Calculated properties

With DFT-r2SCAN, we obtain for Y3Cu2In3 (space group P-62m) a plasma frequency ω_p of 4.17 eV, a Fermi velocity v_F (rms) of 5.45 ×10⁵ m/s, an interconnect figure of merit ρλ of 16.0 ×10⁻¹⁶ Ω m², a minimum plasma frequency of 3.25 eV, a ħω_p (max) of 5.57 eV and a resistivity–mean free path product along the best axis of 9.10 ×10⁻¹⁶ Ω m².
Calculations on Ba2Pd4GaGe3 (space group P-4m2) with DFT-r2SCAN yield a plasma frequency ω_p of 4.11 eV, a Fermi velocity v_F (rms) of 4.54 ×10⁵ m/s, an interconnect figure of merit ρλ of 14.4 ×10⁻¹⁶ Ω m², a minimum plasma frequency of 2.99 eV, a ħω_p (max) of 4.56 eV and a resistivity–mean free path product along the best axis of 11.7 ×10⁻¹⁶ Ω m².
Calculations on Cu3RuS4 (space group I-42m) with DFT-r2SCAN yield a plasma frequency ω_p of 1.99 eV, a Fermi velocity v_F (rms) of 2.67 ×10⁵ m/s, an interconnect figure of merit ρλ of 35.4 ×10⁻¹⁶ Ω m², a minimum plasma frequency of 1.40 eV, a ħω_p (max) of 2.23 eV and a resistivity–mean free path product along the best axis of 28.5 ×10⁻¹⁶ Ω m².
Calculations on ZrFeNi (space group Imma) with DFT-r2SCAN yield a plasma frequency ω_p of 1.90 eV, a Fermi velocity v_F (rms) of 1.44 ×10⁵ m/s, an interconnect figure of merit ρλ of 21.4 ×10⁻¹⁶ Ω m², a minimum plasma frequency of 1.69 eV, a ħω_p (max) of 2.19 eV and a resistivity–mean free path product along the best axis of 16.6 ×10⁻¹⁶ Ω m².
Calculations on Y3Mg3Ir2Cu (space group P-62m) with DFT-r2SCAN yield a plasma frequency ω_p of 3.32 eV, a Fermi velocity v_F (rms) of 3.84 ×10⁵ m/s, an interconnect figure of merit ρλ of 19.4 ×10⁻¹⁶ Ω m², a minimum plasma frequency of 2.72 eV, a ħω_p (max) of 4.27 eV and a resistivity–mean free path product along the best axis of 11.3 ×10⁻¹⁶ Ω m².
With DFT-r2SCAN, we obtain for FePt5Cu2 (space group I4/mmm) a plasma frequency ω_p of 4.39 eV, a Fermi velocity v_F (rms) of 4.72 ×10⁵ m/s, an interconnect figure of merit ρλ of 15.1 ×10⁻¹⁶ Ω m², a minimum plasma frequency of 4.18 eV, a ħω_p (max) of 4.49 eV and a resistivity–mean free path product along the best axis of 14.1 ×10⁻¹⁶ Ω m².
With DFT-r2SCAN, we obtain for Mg3Ag (space group P63cm) a plasma frequency ω_p of 5.75 eV, a Fermi velocity v_F (rms) of 9.52 ×10⁵ m/s, an interconnect figure of merit ρλ of 15.0 ×10⁻¹⁶ Ω m², a minimum plasma frequency of 5.17 eV, a ħω_p (max) of 6.01 eV and a resistivity–mean free path product along the best axis of 14.2 ×10⁻¹⁶ Ω m².
Calculations on Zr3NiRhPtAl3 (space group P-6) with DFT-r2SCAN yield a plasma frequency ω_p of 3.17 eV, a Fermi velocity v_F (rms) of 3.64 ×10⁵ m/s, an interconnect figure of merit ρλ of 23.5 ×10⁻¹⁶ Ω m², a minimum plasma frequency of 1.15 eV, a ħω_p (max) of 5.25 eV and a resistivity–mean free path product along the best axis of 9.29 ×10⁻¹⁶ Ω m².
With DFT-r2SCAN, we obtain for PtGaGe (space group F-43m) a plasma frequency ω_p of 7.06 eV, a Fermi velocity v_F (rms) of 10.4 ×10⁵ m/s and an interconnect figure of merit ρλ of 10.7 ×10⁻¹⁶ Ω m².
With DFT-r2SCAN, we obtain for LaMgCuSn2 (space group I-4m2) a plasma frequency ω_p of 3.24 eV, a Fermi velocity v_F (rms) of 3.98 ×10⁵ m/s, an interconnect figure of merit ρλ of 21.2 ×10⁻¹⁶ Ω m², a minimum plasma frequency of 2.85 eV, a ħω_p (max) of 3.89 eV and a resistivity–mean free path product along the best axis of 13.9 ×10⁻¹⁶ Ω m².
Calculations on YSc2MgGa4 (space group R-3m) with DFT-r2SCAN yield a plasma frequency ω_p of 4.30 eV, a Fermi velocity v_F (rms) of 5.31 ×10⁵ m/s, an interconnect figure of merit ρλ of 14.9 ×10⁻¹⁶ Ω m², a minimum plasma frequency of 4.13 eV, a ħω_p (max) of 4.63 eV and a resistivity–mean free path product along the best axis of 12.8 ×10⁻¹⁶ Ω m².
Calculations on Bi4Co6O19 (space group R3) with r2SCAN+U yield a plasma frequency ω_p of 0.65 eV, a Fermi velocity v_F (rms) of 0.96 ×10⁵ m/s, an interconnect figure of merit ρλ of 120 ×10⁻¹⁶ Ω m², a minimum plasma frequency of 0.58 eV, a ħω_p (max) of 0.76 eV and a resistivity–mean free path product along the best axis of 87.2 ×10⁻¹⁶ Ω m².